Calculated properties

FePdOTe in P4/nmm by r²SCAN -> mean on site force constant (Fe) 149 N/m, mean on site force constant (Pd) 95 N/m, mean on site force constant (O) 140 N/m, mean on site force constant (Te) 88 N/m
layered antiperovskite Na4OI2, free carriers (electrons) by HSE06 + SOC -> Seebeck coefficient at 600 K (doping 1e+18 per cm³) -424 μV/K, Seebeck coefficient at 600 K (doping 1e+19 per cm³) -232 μV/K, Seebeck coefficient at 600 K (doping 1e+20 per cm³) -80 μV/K